Calculated properties

Pd at the Σ19 (331)[1-10] symmetric tilt grain boundary in fcc Cu (substituting for Cu 0.9 Å from the boundary plane, one solute atom per 1.11 nm²) was studied in r2SCAN (remark: this method missed its lab check), where its ΔE_seg (bulk Cu substitutional reference, negative = exothermic segregation) equals 0.04 eV.
Within r2SCAN, Na at the coincidence interface of Cu(111) with N-terminated TiN(111) (substituting on the most open Cu site, one solute atom per 0.66 nm², matched at 4:3 surface cells, rotated by 30°, TiN strained by -2.4% and -2.4%) (remark: not checked against measurements; an idealized interface, with no sites tried inside the TiN; the two sides sheared, so it depends on the coverage) is found to have a ΔE_seg (bulk Cu substitutional reference, negative = exothermic segregation) of 0.01 eV.
Mg at the Cu/rock-salt TaN coincidence interface (Cu(111) ∥ TaN(111), Ta-terminated) (1 solute per 0.72 nm², 13:9 surface unit cell match, twist angle 13.9°, TaN strain -2.3% and -2.3%) was studied in PBEsol (remark: not checked against measurements; an idealized interface, with no sites tried inside the TaN; the partner has distorted), where its solute binding energy at the most stable site relative to a substitutional site in bulk Cu, negative if bound equals -0.14 eV.
Within PBEsol, Zr at the coincidence interface of Cu(111) with Al-terminated wurtzite AlN(0001) (one solute atom per 0.72 nm², matched at 13:9 surface cells, rotated by 13.9°, AlN strained by -2.2% and -2.2%) (remark: not checked against measurements; an idealized interface, with no sites tried inside the AlN) is found to have a solute binding energy at the most stable site relative to a substitutional site in bulk Cu, negative if bound of -0.40 eV.